DFT results

At the RPBE//rev-vdW-DF2 level, the loss of one H atom from adsorbed CH3CNCH3 to the Cu(111) surface, leaving CH3NCCH2* and H* (remark: not checked against measurements) shows an energy of reaction with all species adsorbed separately of 1.04 eV.

At the rev-vdW-DF2 level, AlH2(N(CH3)3)* → AlH(N(CH3)3)* + H* on Co(0001) (remark: this method puts whole depositions too far uphill) shows an energy of reaction with all species adsorbed separately of -0.12 eV.

According to r²SCAN+rVV10//rev-vdW-DF2, the reaction CCHCCHCHO* + O* → CCHCCHCO* + OH* on the Ru(0001) surface (remark: not checked against measurements) has an energy of reaction with all species adsorbed separately of 0.42 eV.

At the r²SCAN+rVV10 level, the reaction SiH3(g) + H* → SiH4(g) (abstraction by a radical) at a surface Ge atom on (110) face of germanium capped with hydrogen atoms (in-plane supercell area 1.36 nm²) (remark: not checked against measurements) shows a net reaction energy including product desorption, from separated reactants to separated products of -0.82 eV, a reaction energy ΔE, separated reactants → adsorbed products (before desorption) of -0.97 eV and an energy of desorption of the gaseous product of 0.15 eV.